Calculated properties

## amorphous InGaZnO4 of low density (5.24 g/cm³), Ga atom (bonded to 4 O; 3.41 Å from the defect) at an O vacancy holding one H (charge -1; as H on metal; the missing O was bonded to 1 In and 2 Zn; nearest metals Zn at 1.9 Å, In at 2.4 Å, Zn at 2.8 Å, Ga at 3.2 Å and Ga at 3.4 Å)
DFT-r2SCAN results
remark: such values missed their lab check; a learned potential made the glass; metals trap two of the electrons, and in HSE06 such forms are almost never as stable as charge +1; the sign means little, as η is near 1
quadrupole coupling C_Q of ⁷¹Ga: 12.4 MHz
field-gradient asymmetry η: 0.91